Crystal, Symmetry, Functional, Remark, Result, expt.
cubic MgPdBi, F-43m, PBEsol, -, electrical resistivity at 300 K 10.3 micro-ohm cm, -
cubic LuYAg2, Fm-3m, anisotropic Eliashberg theory in r2SCAN, -, superconducting transition temperature from anisotropic Eliashberg theory with the r2SCAN functional 0.0 K, -
orthorhombic HfBeB, Pmmm, r2SCAN, -, enthalpy of formation -0.62 eV atom⁻¹, -
trigonal Li9Cr2F15, P-3, r2SCAN+U, -, V/N 9.4 Å³ per atom, -
trigonal Mg2AlC, P-3m1, r2SCAN+rVV10, -, "majority-minus-minority spin polarisation of the current 0.0 %; RMS Fermi velocity vF,rms 8.95 10⁵ m/s; minimum directional plasma frequency 2.97 eV; ρ × λ 20.4 10⁻¹⁶ Ω m²; ρλ along the best axis 16.4 10⁻¹⁶ Ω m²; highest ρλ among the transport axes 39.4 10⁻¹⁶ Ω m²", -
orthorhombic InNbO2Cl2, Amm2, vdW-DF-cx, -, magnetic moment per atom 0.00 μB per atom, -
Na2BaUOS4, Pm, HSE06, -, calculated minimum direct band gap 1.65 eV, -
orthorhombic RbCdScTe3, Cmcm, PBEsol, -, magnetic moment per atom 0.00 μB per atom, -
tetragonal InBr, P4/nmm, "r2SCAN, averaged at 300 K", -, mean hole effective mass mh* 0.30 mₑ, -
tetragonal RbLiO, P4/nmm, r2SCAN, -, density 3.05 g/cm3; energy relative to the most stable decomposition products 134 meV per atom; crystal binding energy relative to isolated atoms 3.11 eV atom⁻¹, -
monoclinic Hg2InSe3I, P21, r2SCAN, -, density 6.59 g/cm3; energy relative to the most stable decomposition products 24 meV per atom; crystal binding energy relative to isolated atoms 2.18 eV atom⁻¹, -
cubic Ba2HfPoO6, Fm-3m, HSE06, -, calculated minimum direct band gap 4.06 eV; density 7.97 g/cm3; energy relative to the most stable decomposition products 39 meV per atom, -
monoclinic SbB3O6, C2, r2SCAN, -, V/N 11.1 Å³ per atom, -
tetragonal PaCP, P4/nmm, r2SCAN, -, density 9.66 g/cm3; energy relative to the most stable decomposition products 405 meV per atom; crystal binding energy relative to isolated atoms 6.36 eV atom⁻¹; electronic density of states at the Fermi level N(EF) 0.32 per eV per atom, -
monoclinic Ta3MoNi4Si4, Pm, r2SCAN, -, enthalpy of formation -0.67 eV atom⁻¹, -
hexagonal CuZn3, P63/mmc, r2SCAN, -, phonon contribution to the resistivity at T = 300 K along the best-conducting axis 3.58 micro-ohm cm, -
rhombohedral Li3Pd2Bi2, R3m, PBEsol, -, V/N 18.5 Å³ per atom, -
beta-SnF2, P212121, optB86b-vdW, -, density 5.01 g/cm3; energy relative to the most stable decomposition products -39 meV per atom, "SnF2 (monoclinic, C2/c): density 4.85 g/cm³"
Ca2GaAlSi2, P-6m2, r2SCAN+rVV10, -, enthalpy of formation -0.49 eV atom⁻¹, -
InO(OH), Pmn21, r2SCAN, -, hydrostatic piezoelectric coefficient dh 4.6 pC/N; lowest principal piezoelectric d coefficient (E ∥ polar axis) -1.4 pC/N; largest shear piezoelectric strain constant 5.7 pC/N; max. thickness-shear k² 2.3 %, -
trigonal ZnTi2SnO6, P-3, r2SCAN, without LO-TO splitting, ω_max(Γ) 758 cm-1, -
orthorhombic ordered Sn0.5Ge0.5Se, Pmc21, r2SCAN+rVV10, -, conduction-band effective mass 0.35 mₑ, -
rhombohedral K4HgP2, R-3m, r2SCAN+rVV10 with independent particles and r2SCAN+rVV10's gap, -, ion-clamped dielectric constant within the independent-particle approximation (IPA) 5.64; polarization anisotropy of the absorption onset 0.08 eV, -
tetragonal Cs2AgAuBr6, I4/mmm, r2SCAN+rVV10, -, calculated Eg 0.44 eV, -
orthorhombic CsH, Cmcm, DD-RSH-CAM with spin-orbit coupling, -, calculated Eg 4.75 eV, CsH (Fm-3m): band gap 4.4 eV (at zero pressure)
trigonal Li2B3N3I2, P321, r2SCAN, -, r2SCAN high-frequency relative permittivity 3.30, -
tetragonal ordered Na0.5Li0.5F, P-4m2, HSE06, -, calculated minimum direct band gap 8.39 eV, -
trigonal Y2In4O9, P-3c1, r2SCAN, -, calculated Eg 2.91 eV, -
tetragonal SrRh3As, P4mm, isotropic Eliashberg theory in PBEsol, -, superconducting transition temperature from isotropic Eliashberg theory 0.7 K, -
hexagonal NaNbTeS, P63mc, r2SCAN, -, enthalpy of formation -1.05 eV atom⁻¹, -
tetragonal ordered Cs0.4K1.6UO4, I4/mmm, r2SCAN+rVV10, -, density 5.45 g/cm3; energy relative to the most stable decomposition products 9 meV per atom; crystal binding energy relative to isolated atoms 5.61 eV atom⁻¹, -
Ti2CoCu, P4/mmm, r2SCAN, -, density 6.52 g/cm3; energy relative to the most stable decomposition products 51 meV per atom; crystal binding energy relative to isolated atoms 4.72 eV atom⁻¹; electronic density of states at the Fermi level N(EF) 0.51 per eV per atom, -